DFT-HSE06 predicts that Sn on Ge's site next to a vacancy of Si in zinc-blende SiGe (F-43m) (an ordered alloy, charge 0, spin 1, about C3v symmetry, nucleus: Ge with 4 Si at 2.40 to 2.44 Å, 4.04 Å from the atom with the most spin, mean of 3 alike) (remark: the ground state is unsure; probably depends on the cell's size; the isotropic part lacks core polarization) has a principal HFCC A(⁷³Ge), smallest in magnitude of -1.82 MHz, a ⁷³Ge A-tensor principal component (second largest in magnitude) of -1.90 MHz and a principal ⁷³Ge HFCC of greatest magnitude of -3.86 MHz. DFT-HSE06 gives Bi on Ge's site next to C on Ge's site in diamond-cubic Ge (Fd-3m) (at the measured lattice, charge 0, spin 1/2, about C3v symmetry, nucleus: Ge with 4 Ge at 2.43 to 2.45 Å, 6.61 Å from the atom with the most spin, mean of 3 alike) (remark: the isotropic part lacks core polarization) a principal HFCC A(⁷³Ge), smallest in magnitude of -5.56 MHz, a ⁷³Ge A-tensor principal component (second largest in magnitude) of -5.96 MHz and a principal ⁷³Ge HFCC of greatest magnitude of -7.66 MHz.